Formula, Space group, Case, Functional, Remark, Result
rhombohedral Ga2NAs, "R3m, No. 160", "point defect S_N, on 1 of 7 sublattice sites", GGA-PBEsol, -, density of states within about 0.4 eV of the Fermi energy 0.138 states/eV per atom
NiAs-type SnCu, "P63/mmc, No. 194", "point defect v_Sn^{0}, 32 atoms per supercell", r²SCAN+D3(BJ)-ATM, -, density of states within about 0.4 eV of the Fermi energy 0.320 states/eV per atom
Li4Mg3Cd, R-3m, "neutral Mg vacancy (8-fold site), 32-atom cell", DFT-LDA, -, density of states within about 0.4 eV of the Fermi energy 0.358 states/eV per atom
orthorhombic LaSc3Ge4Si4, "C222, No. 21", -, GGA-PBE, -, density of states within about 0.4 eV of the Fermi energy 0.429 states/eV per atom
orthorhombic ZrTiSi4, "Amm2, No. 38", -, DFT-LDA, -, density of states within about 0.4 eV of the Fermi energy 0.291 states/eV per atom
orthorhombic ZrTi2TaVN5, "Imm2, No. 44", -, AM05, -, density of states within about 0.4 eV of the Fermi energy 0.513 states/eV per atom; largest local spin magnetic moment μ_spin 0.000 Bohr magnetons
orthorhombic Ti2TaMoSi4, "Pmm2, No. 25", -, r²SCAN, -, density of states within about 0.4 eV of the Fermi energy 0.443 states/eV per atom
cubic KLiTi4O8, "F-43m, No. 216", "point defect O_i^{0}, 28 atoms per supercell", GGA-PBE, -, density of states within about 0.4 eV of the Fermi energy 0.224 states/eV per atom
orthorhombic WSi2, "Immm, No. 71", "point defect v_Si^{0}, -0.5% biaxial strain in the (100) plane, 27-atom supercell", GGA-PBEsol, -, density of states within about 0.4 eV of the Fermi energy 0.329 states/eV per atom
orthorhombic Si4C3Ge, "Amm2, No. 38", "point defect Cu_i^{0}, 32 atoms per supercell", GGA-PBEsol, -, density of states within about 0.4 eV of the Fermi energy 0.156 states/eV per atom
In2Te3, R-3m, -, PBE+D3(BJ), -, density of states within about 0.4 eV of the Fermi energy 0.331 states/eV per atom
Mo3Fe3N, Fd-3m, -, r²SCAN+rVV10, not the ground state, density of states within about 0.4 eV of the Fermi energy 0.734 states/eV per atom; spin polarization around the Fermi energy -0.75 %; largest local spin magnetic moment μ_spin 2.516 Bohr magnetons
orthorhombic Fe5Co2, "Fmmm, No. 69", -, GGA-PBEsol, -, density of states within about 0.4 eV of the Fermi energy 0.955 states/eV per atom; spin polarization around the Fermi energy -24.07 %; largest local spin magnetic moment μ_spin 2.615 Bohr magnetons
hcp Cd, "P63/mmc, No. 194", -, RPBE+D3, -, density of states within about 0.4 eV of the Fermi energy 0.236 states/eV per atom
orthorhombic NiSi2, "Immm, No. 71", +2% biaxial strain in the (110) plane, GGA-PBEsol, -, density of states within about 0.4 eV of the Fermi energy 0.299 states/eV per atom
cubic PaSO, "F-43m, No. 216", "point defect N_S, on 1 of 8 sublattice sites", GGA-PBEsol, -, density of states within about 0.4 eV of the Fermi energy 1.450 states/eV per atom
ThCr2Si2-type YIr2Si2, -, "point defect Ge_Si, on 1 of 10 sublattice sites", r²SCAN+SOC, -, density of states within about 0.4 eV of the Fermi energy 0.298 states/eV per atom
rhombohedral SbGaSe2Te, "R3m, No. 160", -, PBE+D3, -, density of states within about 0.4 eV of the Fermi energy 0.187 states/eV per atom
trigonal W2V2S7Te, "P3m1, No. 156", -, r²SCAN, -, density of states within about 0.4 eV of the Fermi energy 0.257 states/eV per atom; spin polarization around the Fermi energy -33.87 %; largest local spin magnetic moment μ_spin 0.925 Bohr magnetons
CoNiGe2, Pmn21, "(100) surface, 3.4 Å film", GGA-PBE, -, density of states within about 0.4 eV of the Fermi energy 0.802 states/eV per atom
monoclinic B4N3P, "Cm, No. 8", "point defect C_N (site 2 of 3), on 1 of 15 sublattice sites", GFN1-xTB (tight binding), -, density of states within about 0.4 eV of the Fermi energy 0.103 states/eV per atom
trigonal Hf2SSe2Te, "P3m1, No. 156", "point defect Sb_Te, on 1 of 4 sublattice sites", r²SCAN+D3(BJ), -, density of states within about 0.4 eV of the Fermi energy 0.171 states/eV per atom
A15-type V3Ge, -, "point defect Si_Ge, on 1 of 8 sublattice sites", r²SCAN, -, density of states within about 0.4 eV of the Fermi energy 1.187 states/eV per atom
TiTaSi4, Amm2, "Ge substituting for Si (site 3 of 4), 25% Ge", GGA-PBEsol, -, density of states within about 0.4 eV of the Fermi energy 0.432 states/eV per atom
alpha-Sn, "Fd-3m, No. 227", "point defect v_Sn^{0}, 32 atoms per supercell", r²SCAN+D3(BJ)-ATM, -, density of states within about 0.4 eV of the Fermi energy 0.292 states/eV per atom
tetragonal BaAl4, "I4/mmm, No. 139", "point defect Ga_Al (5-fold site), biaxial ε_∥ = +1.5% on (001), doping level 1/20", rev-vdW-DF2, -, density of states within about 0.4 eV of the Fermi energy 0.271 states/eV per atom
Hf3Zr2N5, C2/m, "neutral Hf vacancy (site 2 of 2), 30-atom cell", GGA-PBEsol, -, density of states within about 0.4 eV of the Fermi energy 0.244 states/eV per atom
Sn6Ge3Pb2Si, C2, -, GGA-PBEsol, -, density of states within about 0.4 eV of the Fermi energy 0.156 states/eV per atom
Nb2CSn MAX phase, -, -, r²SCAN, -, density of states within about 0.4 eV of the Fermi energy 0.469 states/eV per atom
tetragonal TiTa2Nb2N5, "I4/mmm, No. 139", "point defect v_N^{0} (next to 1 Nb, 4 Ta and 1 Ti), 50 atoms per supercell", r²SCAN, -, density of states within about 0.4 eV of the Fermi energy 0.380 states/eV per atom
tetragonal In2NSb, "P-4m2, No. 115", "point defect As_N, on 1 of 8 sublattice sites", optB88-vdW, -, density of states within about 0.4 eV of the Fermi energy 0.392 states/eV per atom
C15 TaV2, Fd-3m, -, r²SCAN+SOC, -, density of states within about 0.4 eV of the Fermi energy 1.262 states/eV per atom